Relaxed structures from a DFT study of these cases:
- a Ga dangling bond (backed by three N) with Mg in place of the Ga near the interface of SiO2 on the polar faces of GaN
- a Ga dangling bond (backed by three N) near the interface of SiO2 on the polar faces of GaN

They can include metastable forms and reference structures, such as a clean host or a free molecule. Learned potentials proposed many of the starting structures, and made any amorphous part.

A periodic cell (Ga78H5MgN75O73Si33), relaxed in r2SCAN:
265
Lattice="11.4786 0 0 -0.4415 11.4701 0 0.483 -0.349 25.1699" pbc="T T T"
N 2.301 8.857 0.433
N 8.458 7.214 0.506
N 4.59 11.126 0.6
N 9.38 4.193 0.699
N 6.247 4.891 0.744
N 3.22 5.743 0.718
N 0.116 6.489 0.717
N 5.409 8.021 0.686
N 1.887 0.472 0.842
N 1.009 3.478 0.848
N 10.709 9.574 0.822
N 7.719 10.364 0.837
N 10.313 1.198 0.904
N 7.196 1.936 0.894
N 4.109 2.733 0.966
Ga 4.07 9.358 1.216
Ga 8.013 5.443 1.267
Ga 1.878 7.072 1.268
Ga 10.253 7.745 1.254
Ga 7.197 8.558 1.324
Ga 1.028 10.1 1.317
Ga 6.755 0.123 1.382
Ga 3.716 0.894 1.354
Ga 8.976 2.442 1.437
Ga 2.761 4.005 1.44
Ga 11.121 4.748 1.364
Ga 4.995 6.212 1.372
Ga 0.562 1.713 1.5
Ga 5.878 3.196 1.526
Ga 9.452 10.898 1.491
N 10.251 7.781 3.243
N 4.089 9.324 3.216
N 6.751 0.127 3.341
N 3.676 0.898 3.333
N 11.147 4.729 3.321
N 8.06 5.502 3.255
N 4.984 6.262 3.313
N 1.897 7.052 3.251
N 7.189 8.543 3.275
N 1.021 10.077 3.278
N 0.583 1.686 3.42
N 8.952 2.444 3.388
N 5.866 3.197 3.439
N 2.765 3.985 3.371
N 9.417 10.852 3.414
Ga 0.119 6.527 3.909
Ga 8.507 7.267 3.935
Ga 5.412 8.056 3.92
Ga 2.347 8.822 3.93
Ga 10.742 9.546 3.946
Ga 1.909 0.383 3.968
Ga 10.289 1.176 4.026
Ga 7.191 1.906 4.008
Ga 4.08 2.688 4.008
Ga 1 3.481 4.005
Ga 9.376 4.247 3.966
Ga 6.316 5.004 3.979
Ga 3.214 5.776 3.954
Ga 7.635 10.321 3.968
Ga 4.543 11.085 3.958
N 1.893 0.383 5.921
N 7.178 1.915 5.942
N 1.002 3.464 5.937
N 9.377 4.247 5.917
N 6.308 5.005 5.925
N 3.229 5.762 5.901
N 0.129 6.52 5.883
N 8.508 7.279 5.898
N 5.428 8.051 5.892
N 2.351 8.828 5.892
N 10.749 9.556 5.898
N 7.638 10.324 5.922
N 4.547 11.09 5.921
N 10.291 1.164 5.972
N 4.075 2.697 5.959
Ga 8.943 2.453 6.538
Ga 11.153 4.729 6.545
Ga 1.909 7.038 6.512
Ga 10.273 7.79 6.539
Ga 9.417 10.819 6.545
Ga 6.758 0.128 6.565
Ga 3.652 0.891 6.555
Ga 0.598 1.677 6.577
Ga 5.862 3.218 6.551
Ga 2.75 3.998 6.581
Ga 8.058 5.511 6.591
Ga 4.986 6.273 6.572
Ga 7.191 8.547 6.567
Ga 4.114 9.31 6.571
Ga 1.017 10.081 6.574
N 1.933 7.043 8.439
N 6.77 0.131 8.521
N 3.645 0.888 8.502
N 0.611 1.67 8.537
N 8.931 2.45 8.463
N 5.857 3.224 8.492
N 2.722 4.01 8.533
N 11.151 4.704 8.493
N 4.997 6.27 8.533
N 10.269 7.791 8.493
N 7.205 8.554 8.533
N 4.132 9.306 8.545
N 9.439 10.804 8.494
N 8.041 5.508 8.553
N 1.017 10.087 8.551
Ga 10.272 1.166 9.02
Ga 0.165 6.513 9.011
Ga 7.174 1.942 9.124
Ga 4.067 2.713 9.062
Ga 9.376 4.217 9.133
Ga 2.337 8.794 9.144
Ga 4.552 11.121 9.121
Ga 1.908 0.391 9.23
Ga 0.977 3.451 9.237
Ga 6.272 4.98 9.23
Ga 3.227 5.786 9.207
Ga 8.517 7.282 9.201
Ga 5.47 8.023 9.204
Ga 10.751 9.537 9.207
Ga 7.679 10.336 9.168
N 10.229 1.163 10.894
N 4.049 2.704 10.931
N 0.227 6.508 10.876
N 7.152 1.944 11.069
N 9.347 4.206 11.069
N 3.261 5.846 11.124
N 2.371 8.815 11.094
N 7.744 10.361 11.118
N 4.552 11.126 11.106
N 6.225 4.952 11.237
N 8.514 7.272 11.183
N 5.51 8.059 11.226
N 10.793 9.481 11.249
N 1.926 0.401 11.282
N 0.86 3.403 11.308
Ga 4.134 9.323 11.477
Ga 11.093 4.832 11.623
Ga 6.808 0.156 11.693
Ga 3.759 1.02 11.698
Ga 0.419 1.558 11.728
Ga 8.935 2.41 11.661
Ga 5.747 3.103 11.692
Mg 2.746 4.002 11.707
Ga 10.356 7.59 11.671
Ga 9.538 10.896 11.678
Ga 8.016 5.449 11.762
Ga 1.899 7.016 11.788
Ga 4.942 6.284 11.939
Ga 7.28 8.624 11.896
Ga 1.094 10.038 11.916
O 10.621 6.037 13.069
O 10.967 0.329 13.194
O 4.889 2.07 13.194
H 1.641 6.96 13.293
O 6.661 -0.09 13.449
O 8.96 2.014 13.433
O 8.157 5.327 13.558
O 7.362 8.974 13.693
O 1.441 9.775 13.67
O 4.811 6.328 13.777
Si 9.577 5.593 14.245
Si 9.831 0.941 14.255
Si 7.062 10.404 14.406
Si 4.929 2.464 14.783
O 3.218 8.112 14.844
O 8.503 11.137 14.754
O 6.037 3.659 14.884
Si 2.386 9.501 14.927
O 3.522 10.675 14.949
O 10.087 4.264 14.989
O 3.432 3.01 15.132
Si 3.929 6.68 15.081
O 2.752 5.531 15.225
O 9.604 6.849 15.268
O 10.588 1.693 15.473
O 0.943 3.556 15.684
O 6.087 10.318 15.715
O 5.321 1.258 15.773
Si 10.858 3.223 15.945
Si 2.457 4.078 15.877
O 7.359 5.848 16.037
Si 4.7 11.12 15.977
Si 6.771 4.319 16.171
O 1.554 9.515 16.301
Si 8.506 6.958 16.437
O 4.744 6.755 16.521
O 7.892 3.288 16.703
O 8.171 8.536 16.655
O 10.509 9.855 16.84
O 5.626 4.44 17.318
O 2.692 4.146 17.449
O 10.332 3.353 17.488
Si 0.5 9.568 17.498
Si 9.028 9.654 17.477
O 4.202 10.798 17.48
O 8.139 10.993 17.672
Si 5.26 5.936 17.851
O 9.11 6.48 17.861
Si 8.797 3.205 18.056
O 0.513 8.147 18.297
O 0.921 10.774 18.516
O 6.591 6.455 18.67
O 8.543 1.826 18.841
Si 2.756 4.859 18.887
O 4.062 5.823 18.925
Si 4.874 -0.208 19.015
Si 8.011 0.309 18.988
O 9.375 9.19 18.998
O 6.421 0.229 19.124
O 8.328 4.375 19.085
Si 8.122 5.986 19.054
O 1.452 5.777 19.163
O 4.003 1.136 19.281
Si 0.985 7.272 19.581
O 2.898 3.628 19.899
Si 1.2 -0.159 20.047
O 4.024 10.014 19.993
O 2.264 8.012 20.234
O 1.653 1.379 20.273
Si 3.13 2.081 20.274
Si 9.436 10.096 20.349
O 8.151 11.07 20.333
O 8.587 6.632 20.451
O 10.697 11.097 20.462
O 11.228 7.099 20.637
Si 2.867 9.345 20.93
O 1.678 10.436 21.041
Si 9.771 7.354 21.291
O 9.501 8.945 21.467
O 3.959 2.202 21.654
O 5.335 0.037 22.327
O 3.246 8.908 22.454
Si 4.83 1.482 22.795
O 9.66 6.748 22.814
O 5.729 8.962 23.406
O 4.918 4.465 23.508
O 11.064 4.593 23.536
O 1.117 7.652 23.506
O 6.054 2.237 23.555
O 9.78 2.23 23.613
O 8.365 4.416 23.629
O 2.328 5.046 23.556
O 1.12 1.187 23.721
O 6.975 6.564 23.65
O 7.786 -0.247 23.793
O 4.279 6.908 23.799
O 8.324 8.637 23.818
Si 2.294 8.699 23.773
Ga 5.597 10.704 23.774
O 9.911 10.655 23.816
O 3.696 1.054 23.943
Ga 0.763 5.901 23.927
Si 8.53 7.051 23.935
O 1.663 10.205 23.86
Si 9.794 3.77 24.044
Ga 6.606 4.003 23.964
Ga 10.856 0.895 24.1
Si 3.777 5.382 24.091
Si 5.737 7.561 24.085
Si 8.445 10.171 24.235
Si 2.316 0.284 24.252
H 7.65 1.556 25.038
H 1.503 3.077 24.994
H 11.136 9.342 24.975
H 4.666 2.407 25.12

A periodic cell (Ga78H5MgN75O73Si33, charge +1, net moment 1 μB), relaxed in r2SCAN:
265
Lattice="11.4786 0 0 -0.4415 11.4701 0 0.483 -0.349 25.1699" pbc="T T T"
N 2.301 8.859 0.436
N 8.459 7.216 0.512
N 4.591 11.128 0.607
N 9.381 4.195 0.707
N 3.222 5.745 0.724
N 0.117 6.491 0.721
N 5.41 8.024 0.69
N 1.889 0.474 0.848
N 6.248 4.895 0.75
N 10.709 9.575 0.829
N 7.72 10.366 0.845
N 10.314 1.2 0.91
N 7.197 1.939 0.901
N 1.01 3.48 0.855
N 4.108 2.734 0.968
Ga 4.07 9.36 1.216
Ga 8.016 5.446 1.27
Ga 1.878 7.074 1.268
Ga 10.253 7.746 1.254
Ga 7.198 8.56 1.325
Ga 1.029 10.101 1.317
Ga 6.758 0.125 1.385
Ga 3.717 0.895 1.356
Ga 8.978 2.444 1.44
Ga 2.761 4.008 1.443
Ga 11.122 4.751 1.366
Ga 4.996 6.217 1.376
Ga 0.564 1.715 1.503
Ga 5.878 3.199 1.526
Ga 9.454 10.9 1.494
N 10.253 7.783 3.249
N 4.091 9.326 3.222
N 6.752 0.129 3.347
N 3.678 0.9 3.339
N 11.149 4.731 3.328
N 8.061 5.503 3.262
N 4.985 6.264 3.32
N 1.899 7.054 3.257
N 7.191 8.544 3.281
N 1.023 10.079 3.283
N 0.585 1.688 3.426
N 8.954 2.446 3.395
N 5.867 3.199 3.443
N 2.767 3.986 3.378
N 9.419 10.854 3.421
Ga 0.121 6.529 3.91
Ga 8.509 7.269 3.938
Ga 5.415 8.059 3.923
Ga 2.349 8.823 3.932
Ga 10.744 9.547 3.947
Ga 1.911 0.385 3.97
Ga 10.291 1.177 4.029
Ga 7.192 1.907 4.01
Ga 4.082 2.688 4.011
Ga 1.001 3.482 4.008
Ga 9.378 4.248 3.969
Ga 6.317 5.005 3.982
Ga 3.216 5.778 3.957
Ga 7.637 10.322 3.97
Ga 4.545 11.087 3.96
N 1.895 0.385 5.927
N 7.179 1.917 5.948
N 1.004 3.467 5.944
N 9.379 4.249 5.924
N 6.309 5.007 5.932
N 3.231 5.764 5.909
N 0.131 6.522 5.889
N 8.51 7.28 5.904
N 5.429 8.053 5.899
N 2.353 8.83 5.899
N 10.752 9.558 5.904
N 7.639 10.326 5.928
N 4.548 11.092 5.927
N 10.293 1.166 5.978
N 4.076 2.699 5.966
Ga 8.944 2.455 6.542
Ga 1.908 7.043 6.516
Ga 10.274 7.793 6.542
Ga 9.418 10.821 6.548
Ga 6.759 0.13 6.569
Ga 3.653 0.893 6.561
Ga 0.599 1.679 6.583
Ga 5.863 3.22 6.556
Ga 2.751 4 6.587
Ga 11.154 4.733 6.55
Ga 8.059 5.514 6.594
Ga 4.987 6.277 6.577
Ga 7.192 8.55 6.571
Ga 4.115 9.313 6.575
Ga 1.018 10.084 6.579
N 1.938 7.041 8.448
N 6.773 0.131 8.527
N 3.648 0.889 8.51
N 0.615 1.671 8.546
N 8.933 2.45 8.469
N 5.859 3.224 8.499
N 2.724 4.01 8.541
N 11.156 4.704 8.503
N 5.001 6.27 8.541
N 10.273 7.791 8.497
N 7.208 8.554 8.537
N 9.443 10.804 8.498
N 8.044 5.508 8.559
N 4.136 9.307 8.552
N 1.022 10.087 8.558
Ga 10.277 1.164 9.027
Ga 0.168 6.514 9.017
Ga 7.177 1.94 9.131
Ga 4.07 2.712 9.073
Ga 9.379 4.214 9.141
Ga 4.556 11.122 9.13
Ga 1.913 0.391 9.242
Ga 6.276 4.977 9.239
Ga 3.232 5.782 9.215
Ga 8.522 7.282 9.207
Ga 5.475 8.024 9.214
Ga 2.344 8.796 9.15
Ga 10.754 9.537 9.215
Ga 7.684 10.335 9.175
Ga 0.983 3.448 9.254
N 10.231 1.165 10.9
N 4.049 2.708 10.942
N 0.237 6.509 10.884
N 7.153 1.944 11.074
N 9.353 4.205 11.076
N 3.274 5.835 11.133
N 2.378 8.808 11.102
N 7.748 10.361 11.124
N 4.553 11.128 11.112
N 6.23 4.95 11.242
N 8.519 7.272 11.184
N 5.514 8.06 11.232
N 1.93 0.401 11.292
N 0.863 3.402 11.322
N 10.795 9.479 11.254
Ga 4.14 9.327 11.495
Ga 11.097 4.834 11.64
Ga 6.809 0.157 11.705
Ga 3.764 1.022 11.72
Ga 0.417 1.554 11.748
Ga 8.935 2.411 11.672
Ga 5.749 3.104 11.709
Ga 10.356 7.591 11.688
Ga 9.538 10.898 11.691
Mg 2.749 3.999 11.753
Ga 8.019 5.453 11.771
Ga 1.904 7.018 11.787
Ga 7.283 8.624 11.906
Ga 1.093 10.04 11.927
Ga 4.951 6.289 11.956
O 10.622 6.053 13.073
O 10.967 0.329 13.199
O 4.891 2.059 13.197
H 1.674 6.904 13.298
O 8.953 2.002 13.437
O 6.656 -0.11 13.453
O 8.164 5.325 13.56
O 7.366 8.963 13.698
O 1.435 9.753 13.672
O 4.82 6.329 13.784
Si 9.827 0.935 14.266
Si 9.581 5.594 14.255
Si 7.061 10.391 14.417
Si 4.93 2.455 14.791
O 3.201 8.095 14.839
O 8.502 11.127 14.754
O 6.036 3.652 14.884
Si 2.381 9.491 14.935
O 3.522 10.659 14.946
O 10.101 4.258 14.973
O 3.43 2.998 15.129
Si 3.928 6.671 15.089
O 2.756 5.514 15.209
O 9.606 6.846 15.279
O 10.584 1.69 15.478
O 0.946 3.544 15.683
O 6.082 10.304 15.72
O 5.322 1.244 15.772
Si 10.86 3.22 15.948
Si 2.458 4.068 15.879
O 7.359 5.844 16.034
Si 4.695 11.107 15.982
Si 6.77 4.315 16.174
O 1.547 9.513 16.305
Si 8.502 6.955 16.445
O 4.736 6.749 16.527
O 7.893 3.286 16.7
O 8.165 8.533 16.654
O 10.502 9.853 16.842
O 5.622 4.437 17.317
O 2.694 4.15 17.447
O 10.329 3.358 17.487
Si 0.491 9.568 17.504
Si 9.021 9.651 17.482
O 4.192 10.791 17.483
O 8.128 10.988 17.672
Si 5.257 5.93 17.858
O 9.105 6.478 17.868
Si 8.795 3.203 18.057
O 0.509 8.149 18.303
O 0.912 10.776 18.519
O 6.589 6.45 18.672
O 8.545 1.822 18.838
Si 2.749 4.859 18.889
O 4.06 5.818 18.932
Si 4.865 -0.204 19.016
Si 8.003 0.308 18.987
O 9.366 9.186 19.002
O 6.411 0.238 19.12
O 8.324 4.37 19.087
Si 8.119 5.981 19.06
O 1.447 5.778 19.161
O 3.99 1.137 19.278
Si 0.981 7.272 19.584
O 2.884 3.626 19.9
O 4.016 10.024 20.003
Si 1.187 -0.161 20.05
O 2.262 8.008 20.241
O 1.639 1.377 20.279
Si 3.114 2.08 20.27
O 8.137 11.066 20.334
Si 9.423 10.094 20.352
O 8.584 6.624 20.459
O 10.684 11.096 20.466
O 11.226 7.102 20.643
Si 2.858 9.347 20.931
O 1.663 10.432 21.045
Si 9.768 7.355 21.292
O 9.488 8.943 21.472
O 3.943 2.197 21.655
O 5.371 0.055 22.324
O 3.243 8.924 22.461
Si 4.821 1.488 22.789
O 9.663 6.751 22.821
O 5.722 8.965 23.412
O 4.921 4.465 23.513
O 11.069 4.585 23.544
O 1.12 7.649 23.51
O 9.772 2.227 23.628
O 6.039 2.254 23.555
O 8.371 4.422 23.636
O 2.328 5.039 23.567
O 1.123 1.196 23.733
O 6.974 6.562 23.657
O 7.787 -0.242 23.806
O 4.282 6.905 23.8
O 8.315 8.638 23.828
Si 2.288 8.703 23.773
Ga 5.6 10.706 23.782
O 9.914 10.653 23.826
O 3.704 1.028 23.938
Ga 0.762 5.9 23.925
Si 8.532 7.052 23.937
O 1.644 10.202 23.872
Si 9.796 3.768 24.049
Ga 6.614 4.026 23.966
Ga 10.857 0.895 24.101
Si 3.775 5.382 24.096
Si 5.737 7.562 24.087
Si 8.446 10.172 24.241
Si 2.312 0.281 24.256
H 7.659 1.557 25.044
H 1.502 3.08 25.001
H 11.137 9.345 24.982
H 4.665 2.409 25.122

A periodic cell (Ga78H5MgN75O73Si33, charge +2), relaxed in r2SCAN:
265
Lattice="11.4786 0 0 -0.4415 11.4701 0 0.483 -0.349 25.1699" pbc="T T T"
N 2.3 8.86 0.434
N 8.457 7.216 0.511
N 4.59 11.129 0.607
N 9.379 4.197 0.708
N 3.221 5.747 0.724
N 0.115 6.493 0.718
N 5.408 8.024 0.688
N 1.888 0.475 0.848
N 6.247 4.898 0.75
N 10.708 9.575 0.829
N 7.719 10.367 0.847
N 10.313 1.2 0.91
N 7.195 1.94 0.9
N 1.008 3.482 0.856
N 4.105 2.736 0.965
Ga 10.251 7.747 1.249
Ga 4.068 9.36 1.211
Ga 8.015 5.449 1.267
Ga 1.875 7.077 1.262
Ga 7.197 8.56 1.319
Ga 1.027 10.103 1.312
Ga 6.757 0.126 1.381
Ga 3.715 0.896 1.351
Ga 8.977 2.445 1.435
Ga 2.759 4.011 1.44
Ga 11.121 4.754 1.362
Ga 4.994 6.22 1.373
Ga 0.562 1.717 1.498
Ga 5.876 3.201 1.522
Ga 9.453 10.902 1.49
N 10.253 7.783 3.248
N 4.091 9.327 3.221
N 6.752 0.129 3.346
N 3.678 0.901 3.338
N 11.149 4.732 3.328
N 8.06 5.504 3.263
N 4.985 6.265 3.32
N 1.898 7.054 3.256
N 7.19 8.544 3.28
N 1.023 10.08 3.282
N 0.584 1.689 3.426
N 8.953 2.447 3.395
N 5.867 3.2 3.441
N 2.767 3.987 3.378
N 9.419 10.854 3.42
Ga 0.122 6.53 3.908
Ga 8.509 7.269 3.936
Ga 5.415 8.059 3.922
Ga 2.35 8.824 3.93
Ga 10.745 9.547 3.945
Ga 1.912 0.385 3.968
Ga 10.292 1.177 4.027
Ga 7.192 1.906 4.008
Ga 4.082 2.687 4.01
Ga 1.001 3.482 4.007
Ga 9.379 4.248 3.967
Ga 6.317 5.005 3.981
Ga 3.216 5.779 3.956
Ga 7.638 10.322 3.967
Ga 4.545 11.087 3.958
N 1.895 0.387 5.927
N 7.178 1.919 5.947
N 1.004 3.468 5.945
N 9.38 4.25 5.924
N 6.309 5.008 5.932
N 3.231 5.765 5.911
N 0.132 6.523 5.889
N 8.51 7.282 5.904
N 5.429 8.054 5.899
N 2.353 8.832 5.899
N 10.752 9.559 5.903
N 7.639 10.327 5.926
N 4.548 11.094 5.926
N 10.294 1.168 5.978
N 4.076 2.701 5.966
Ga 8.944 2.457 6.542
Ga 1.907 7.046 6.516
Ga 10.273 7.796 6.541
Ga 9.417 10.823 6.548
Ga 6.758 0.131 6.57
Ga 3.652 0.896 6.563
Ga 0.599 1.681 6.586
Ga 5.862 3.222 6.558
Ga 2.75 4.002 6.59
Ga 11.154 4.736 6.551
Ga 8.058 5.516 6.595
Ga 4.987 6.279 6.579
Ga 7.191 8.553 6.572
Ga 4.114 9.316 6.576
Ga 1.017 10.087 6.581
N 6.775 0.131 8.527
N 3.65 0.89 8.512
N 0.618 1.672 8.547
N 8.934 2.45 8.469
N 5.859 3.224 8.501
N 2.725 4.01 8.543
N 11.159 4.704 8.506
N 5.003 6.27 8.543
N 1.941 7.04 8.451
N 10.276 7.791 8.496
N 7.21 8.554 8.537
N 9.445 10.804 8.498
N 8.046 5.508 8.558
N 4.138 9.307 8.552
N 1.024 10.087 8.559
Ga 10.28 1.163 9.03
Ga 0.17 6.514 9.019
Ga 7.179 1.939 9.134
Ga 4.072 2.711 9.081
Ga 9.382 4.213 9.144
Ga 4.558 11.122 9.135
Ga 1.916 0.391 9.249
Ga 6.279 4.975 9.243
Ga 3.235 5.78 9.219
Ga 8.525 7.282 9.209
Ga 5.478 8.024 9.219
Ga 2.348 8.797 9.153
Ga 10.757 9.537 9.219
Ga 7.687 10.335 9.177
Ga 0.987 3.446 9.264
N 10.232 1.166 10.901
N 4.048 2.713 10.949
N 0.243 6.51 10.886
N 7.154 1.944 11.075
N 9.358 4.205 11.077
N 3.281 5.83 11.137
N 2.383 8.804 11.105
N 7.751 10.36 11.124
N 4.554 11.13 11.113
N 6.233 4.948 11.242
N 8.522 7.273 11.181
N 5.516 8.062 11.232
N 1.932 0.402 11.295
N 0.866 3.403 11.327
N 10.797 9.478 11.254
Ga 4.143 9.331 11.508
Ga 6.81 0.158 11.711
Ga 3.766 1.025 11.734
Ga 8.935 2.412 11.678
Ga 5.75 3.104 11.72
Ga 11.1 4.838 11.65
Ga 10.357 7.592 11.7
Ga 9.538 10.9 11.699
Ga 0.416 1.553 11.761
Mg 2.749 4.001 11.786
Ga 8.021 5.457 11.775
Ga 1.907 7.019 11.786
Ga 7.284 8.624 11.911
Ga 1.092 10.042 11.932
Ga 4.956 6.293 11.964
O 10.621 6.064 13.072
O 10.97 0.331 13.198
O 4.898 2.049 13.196
H 1.688 6.873 13.3
O 8.947 1.99 13.436
O 6.654 -0.133 13.452
O 8.169 5.323 13.559
O 7.374 8.952 13.7
O 1.436 9.747 13.67
O 4.83 6.332 13.785
Si 9.827 0.931 14.273
Si 9.584 5.595 14.262
Si 7.065 10.378 14.425
O 8.506 11.118 14.748
Si 4.935 2.448 14.796
O 3.188 8.082 14.828
O 6.04 3.647 14.879
Si 2.38 9.486 14.939
O 3.528 10.646 14.942
O 10.113 4.252 14.956
O 3.433 2.988 15.124
Si 3.928 6.665 15.089
O 2.763 5.501 15.19
O 9.611 6.844 15.283
O 10.583 1.688 15.478
O 0.95 3.536 15.673
O 6.084 10.293 15.723
O 5.329 1.234 15.768
Si 10.865 3.22 15.946
Si 2.461 4.061 15.875
O 7.362 5.843 16.027
Si 4.697 11.098 15.985
Si 6.772 4.314 16.172
O 1.544 9.515 16.304
Si 8.503 6.955 16.448
O 4.732 6.749 16.524
O 7.896 3.286 16.696
O 8.166 8.533 16.651
O 10.5 9.853 16.84
O 5.62 4.438 17.309
O 2.693 4.157 17.442
O 10.331 3.365 17.48
Si 0.488 9.568 17.504
Si 9.02 9.65 17.483
O 4.19 10.787 17.484
O 8.124 10.985 17.67
Si 5.257 5.93 17.857
O 9.105 6.478 17.87
Si 8.798 3.203 18.055
O 0.509 8.147 18.299
O 0.908 10.774 18.521
O 6.589 6.448 18.669
O 8.552 1.821 18.833
Si 2.748 4.863 18.886
O 4.06 5.82 18.93
Si 4.865 -0.2 19.015
Si 8.002 0.31 18.984
O 9.367 9.185 19.002
O 6.41 0.248 19.116
O 8.324 4.368 19.085
Si 8.118 5.979 19.061
O 1.447 5.782 19.162
O 3.984 1.138 19.275
Si 0.98 7.275 19.583
O 2.882 3.629 19.895
Si 1.181 -0.159 20.05
O 4.02 10.031 20.008
O 2.258 8.017 20.242
O 1.628 1.382 20.271
Si 3.103 2.081 20.261
O 8.133 11.067 20.332
Si 9.419 10.094 20.352
O 8.582 6.62 20.462
O 10.682 11.092 20.473
O 11.225 7.108 20.644
Si 2.855 9.355 20.927
O 1.667 10.445 21.048
Si 9.765 7.357 21.289
O 9.476 8.943 21.474
O 3.924 2.193 21.654
O 5.392 0.07 22.318
O 3.242 8.936 22.463
Si 4.81 1.492 22.781
O 9.667 6.754 22.823
O 5.715 8.967 23.411
O 4.92 4.465 23.512
O 11.072 4.578 23.546
O 1.119 7.646 23.507
O 9.759 2.224 23.637
O 6.022 2.267 23.552
O 8.374 4.429 23.637
O 2.324 5.033 23.571
O 1.121 1.202 23.738
O 6.972 6.558 23.657
O 7.784 -0.238 23.813
O 4.282 6.901 23.795
O 8.303 8.636 23.833
Si 2.282 8.706 23.767
Ga 5.598 10.707 23.78
O 9.913 10.651 23.831
O 3.707 1.01 23.934
Ga 0.758 5.899 23.915
Si 8.531 7.051 23.932
O 1.627 10.2 23.878
Si 9.796 3.767 24.048
Ga 6.618 4.043 23.96
Ga 10.855 0.894 24.093
Si 3.77 5.382 24.095
Si 5.736 7.562 24.082
Si 8.444 10.171 24.24
Si 2.307 0.279 24.252
H 7.662 1.558 25.043
H 1.499 3.083 25.001
H 11.135 9.346 24.981
H 4.662 2.412 25.119
